DFT results

r2SCAN molecular dynamics run on initially bare Mo(110), then modified (added H: 7.2 per nm²), recoil ejection of Mo from the surface, kick along the outward normal to the Mo atom, which has 10 Mo-Mo and 2 Mo-H bonds to the surface and lies 1.11 Å below the highest atom, 0.84 nm² cell at 0 K, one trajectory after a recoil of 8.211 eV finished: peak magnitude of the restoring force acting on the Mo recoil = 2.81 eV/Å, upward displacement of the Mo atom at maximum force = 0.55 Å, zenith angle of the direction of travel as the ejected Mo clears the surface = 0 degrees, parallel kinetic energy E∥ of Mo on clearing the surface = 0.00 eV, slab kinetic energy at the moment of Mo escape = 0.32 eV, largest substrate-atom displacement u_max at the instant the emitted Mo gets clear = 0.22 Å